compound	space group	system	method	result
C4H9P7	#11	-	r²SCAN+D3(BJ)	average DOS within approximately ±0.4 eV of the Fermi level 0.079 states/eV per atom
Pt6CuSb	P4/mmm	P4/mmm order with 33% unlike pairs	DFT (PBEsol)	average DOS within approximately ±0.4 eV of the Fermi level 0.753 states/eV per atom; energy difference ΔE with respect to the Fm-3m ordered configuration -8.730 meV atom⁻¹
In3B3N4P2	Amm2	at 15 GPa	vdW-DF-cx	average DOS within approximately ±0.4 eV of the Fermi level 0.205 states/eV per atom
PdPt2Se6	#163	-	DFT (LDA)	average DOS within approximately ±0.4 eV of the Fermi level 0.350 states/eV per atom
HfSc2Zn6Zr3	#107	-	r²SCAN+SOC	average DOS within approximately ±0.4 eV of the Fermi level 0.651 states/eV per atom
B2CrV	#8	-	DFT (PBEsol)	average DOS within approximately ±0.4 eV of the Fermi level 0.546 states/eV per atom; energy difference ΔE with respect to the C2/m ordered configuration -2.385 meV atom⁻¹
Ag2AuIn6Ni3Pd3	#146	-	DFT (PBEsol)	average DOS within approximately ±0.4 eV of the Fermi level 0.489 states/eV per atom
Ag2InS2Se	#9	-	vdW-DF-cx	average DOS within approximately ±0.4 eV of the Fermi level 0.488 states/eV per atom